## bare β-Si3N4 (0001) surface, O atom (bonded to C; O-C 1.14 Å; one of 3 alike) of intact adsorbed Mo(CO)6, surface concentration Γ = 0.67 nm⁻²
PBEsol ΔSCF on r2SCAN+rVV10 geometries results
remark: its lab check passed, but had no case like this; the surface is metastable, as it has a lower form; at best metastable, as a reacted form is lower
O 1s BE (vs. E_vac of the adsorbate-free surface, one-point calibration to experiment): 538.83 eV

## non-crystalline In–Ga–Zn oxide with [In]:[Ga]:[Zn] = 10:1:1, In atom (with a share of the trapped electrons; neighbours O at 2.20, 2.29, 2.30, 2.37 and 2.38 Å; nearest metal Ga at 2.80 Å; 2.0 Å from the defect) at an O vacancy with one H 3.3 Å away (charge -1; as H on metal; the missing O was bonded to 2 Ga and 1 Zn; the metals nearest to the vacant site are Ga at 1.6 Å, In at 2.0 Å, Ga at 2.2 Å, Zn at 3.3 Å and In at 3.7 Å)
HSE06 ΔSCF on r2SCAN geometries results
remark: not checked against measurements; a learned potential made the glass; it may ionize in a larger cell; metals trap two of the electrons, and in HSE06 such forms are almost never as stable as charge +1; includes a lasting rearrangement of the glass; without the cell's charged background, about 0.2 eV higher per unit of positive charge
ΔBE(In 3d) relative to the In mean in the defect-free film: -0.24 eV

## AlN(10-10), clean surface, band of the C-H stretch of CH3 bonded to N (the highest in wavenumber of 6 such; one mode per cell) at the reacting site after the step Hf(NMe2)4 → Hf(NMe2)3* + NMe2*, cell covering 0.9 square nanometres
DFT (PBEsol) results
remark: not checked against measurements; the product may have lower forms; rough, from few k-points
infrared intensity per cell, sum of the two in-plane polarizations: 3.5 km/mol

## wurtzite GaN (P63mc), B on Ga's site next to In on Ga's site, charge +1, C1 symmetry, local vibrational mode: the 3rd highest of 9, mostly of atoms other than the defect's B
DFT (r2SCAN) results
Δω_harm (¹¹B→¹⁰B at defect B): 2.2 1/cm

## amorphous organosilicate dielectric (SiCOH) with a CH2 bridge fraction of 0.25 (model composition Si32C16O48H32), reaction Si-O + CH3OH → Si-OCH3 + H-O of one molecule with one Si-O bond, post-reaction structure for one scissile bond (1.63 Å, chosen for a low TS), attacked Si center bound to 4 O, leaving-group O to 2 Si at 134° to the scissile bond
r2SCAN+rVV10 results
remark: the glass is a bond-switching model
Si–O distance (attacked atom to leaving atom): 3.66 Å
distance between the attacked Si and the O of the molecule: 1.63 Å
internuclear distance r from the transferred H to the O of the attacking molecule: 1.57 Å
d(O_leaving–H_transferred): 0.99 Å

## monoclinic IGZO (P2/m), Hf-vacancy pair (Hf_In–V_Ga), cation-ordered model, 6-fold O-coordinated In site, mean neighbour distance 2.19 Å, spin moment 3 μB at charge +3 and 2 μB at charge +2
HISS results
remark: the same atoms are lower as another defect; the spin is unsure; an unsure charge correction; such values missed their lab check
vertical PL energy, conduction band electron captured by the defect at q = +3: 1.54 eV
vertical excitation energy from the VBM to the defect level, initial charge state +3: 2.50 eV

## gas-phase dissociative ionization e⁻ + Co(MeCp)(chd) → Co(chd) + MeCp⁺ + 2 e⁻, chd: 1,3-cyclohexadiene
PBE0-D3(BJ)//ωB97X-D3(BJ) results
remark: not checked against measurements; the double hybrid and the other functionals disagree; a ground state's spin is unsure
0 K thermochemical threshold energy: 11.87 eV

## Be atom occupying an Mo site in amorphous MoN, averaged over the different sites
DFT (r2SCAN) results
remark: not checked against measurements; a learned potential made the glass; some hops differ from the host atom's; only 1 site gave a value; sites were chosen for an easy hop of the host's atom
dopant–vacancy pair binding energy, adjacent Mo vacancy, positive if attractive: 0.86 eV
vacancy-assisted diffusion activation energy measured from the Mo self-diffusion value (difference of migration barriers, less the binding to the vacancy): -0.79 eV

## amorphous In-Ga-Zn oxide (In:Ga:Zn = 5:1:6), In atom (bonded to 6 O at 2.11 to 2.30 Å), defect-free, quenched sample 6
r2SCAN with semicore states results
remark: such values missed their lab check, which had only other elements; a learned potential made the glass
C_Q (e²qQ/h) of ¹¹⁵In: -216 MHz

## bixbyite indium oxide (Ia-3), W-vacancy pair (W_In–V_In), charge +1, spin 1/2, on the In site with 6 O at a mean 2.18 Å and the In site with 6 O at a mean 2.19 Å, about C1 symmetry, nucleus: In with 6 O at 2.13 to 2.22 Å, 4.15 Å from the atom with the most spin
hybrid DFT (HSE06) results
remark: this charge is never the stable one
e²Qq/h of ¹¹⁵In: 166 MHz
EFG asymmetry parameter η: 0.51
site spin magnetisation (Voronoi-cell integration): 0.000 electrons
s-orbital spin population in the atom's PAW sphere: -0.001 electrons
atomic d spin population ρ_d (PAW sphere): 0.001 electrons

## iridium interstitial in amorphous Hf2Si2O5N2, E_F = (E_VBM + E_CBM)/2
PBEsol on r2SCAN geometries results
remark: not checked against measurements; a learned potential made the glass; no lower charge was tried
most stable charge state: -1 e

## cleavage of the Si–N bond of the silicon nitride cluster model SiF3-N(SiH3)2 by H3PO4 in aqueous solution, 6 extra explicit H2O, [etchant] = 1 M, associative pathway
PBE0-D3(BJ)/SMD//B3LYP-D4 results
remark: this method missed its lab check; ωB97M-V's Si-N barriers are far below those from measured etch rates
ΔG‡ at 25 °C (maximum rise in G from the reactants or any prior minimum): 38.3 kJ mol⁻¹
log10 of the pseudo-first-order Eyring rate constant per bond in s⁻¹ at 25 °C and 1 mol/L etchant: 6.1

## (100)-oriented Si slab with a 2×1 reconstruction and every dimer atom singly terminated by Cl, one impact of a neutral 25 eV Ne atom, at normal incidence onto a 0 K slab, aimed 0.1 Å from the highest Si, flight line 0.75 Å from Cl (height 1.9 Å above the top) and 0.10 Å from Si (at the top)
RPBE on r2SCAN geometries results
remark: not checked against measurements; one trajectory, not a mean
net energy change of the relaxed slab plus any departed species at rest, relative to the pristine slab and the free projectile: 7.21 eV

## cubic tantalum (Im-3m), substitutional S (Ta site) at the 1/2⟨111⟩ dislocation of edge character, b = 1/2⟨111⟩, line direction ⟨112⟩, slip plane (110), defect spacing of 8.0 Å along the line
DFT (PBEsol) results
remark: the same calculation in r2SCAN missed its lab check
defect–dislocation interaction energy, with attraction counted as positive: 1.62 eV

## amorphous Ga-Zn oxide (Ga:Zn = 5:1), O atom (neighbours Ga at 1.89 Å (which has 4 O), Ga at 1.90 Å (4 O), Ga at 1.96 Å (4 O)), defect-free, quenched sample 4, 1 eV broadening, energy scale calibrated to ZnO's measured peak
LAK with a full core hole on r2SCAN geometries results
remark: not checked against measurements; a learned potential made the glass
oxygen K-edge photoabsorption cross section at peak 1 of 2: 1.39 Mb
X-ray absorption cross-section σ at the 2nd of 2 O K-edge peaks: 0.66 Mb

## Rh(100) surface carrying 13.9 adsorbed bromine atoms per nm², with no termination before adsorption, simulation cell with a 1.15 nm² cross-section parallel to the surface
r2SCAN+rVV10 results
remark: a rebuilt layer, which a real surface needn't reach; its electronic state is in doubt
q_Rh from Bader analysis before modification, averaged over surface Rh that will bond to 2 added Br: -0.04 e
mean QTAIM (Bader) atomic charge of surface Rh in the modified surface, 2 added Br attached: 0.16 e
starting mean length of the surviving Rh–Rh back bonds at surface Rh to which 2 added Br will be bonded: 2.644 Å
mean bond distance from surface Rh carrying 2 added Br to its back-bonded Rh neighbours, intact bonds, after modification: 2.645 Å